DFT results

DFT-LDA run on orthorhombic Au3YCa2(0 1 0) (#65), 7.6 Å thick layer finished: density of states within about 0.2 eV of the Fermi level = 0.582 states/eV per atom
MS-PBEl run on trigonal Mo2TiSi2C5 (#156), In incorporated on the Si sublattice (site 1 of 2), 1 of 8 replaced (remark: doubtful: it includes the strain energy of another functional's geometry) finished: substitution energy = 2.7 eV